r2SCAN+rVV10 predicts that hexagonal YZrNi$_{4}$Al$_{2}$ in No. 187 (on the lattice of ScZrNi4Al2) has a N(E) within ~0.2 eV of E$_{F}$ of 0.683 states/eV per atom.

HSE06 gives cubic BaAu$_{5}$ in No. 216 a N(E) within ~0.2 eV of E$_{F}$ of 0.403 states/eV per atom.

HSE06 predicts that tetragonal Ca$_{2}$LaAlN in No. 123 (on the lattice of Ca2LaInN) has a N(E) within ~0.2 eV of E$_{F}$ of 0.584 states/eV per atom.

HSE12s predicts that tetragonal ordered Cd$_{0.75}$Zn$_{0.25}$Pt in No. 139 has a N(E) within ~0.2 eV of E$_{F}$ of 0.188 states/eV per atom.

HSE06 gives Na2AuF in R-3m a N(E) within ~0.2 eV of E$_{F}$ of 0.142 states/eV per atom.

PBEsol gives TaVMoCu in F-43m a N(E) within ~0.2 eV of E$_{F}$ of 1.135 states/eV per atom, a mean Fermi velocity ⟨v$_{F}$⟩ of 2.571 10⁵ m/s, a spin polarization around the Fermi energy of -0.60 %, an arithmetic mean of the Voigt and Reuss shear moduli of 39.33 GPa, a Young's modulus E in the Hill approximation of 111.0 GPa and a c$_{11}$ of 235.2 GPa.

PBEsol predicts that Li2OsCl6 in R-3 has a N(E) within ~0.2 eV of E$_{F}$ of 0.615 states/eV per atom, a spin polarization around the Fermi energy of -99.76 % and a largest on-site spin moment of 1.414 Bohr magnetons.

HSE06 predicts that tetragonal Nb$_{2}$Ge in No. 129 has a N(E) within ~0.2 eV of E$_{F}$ of 0.406 states/eV per atom.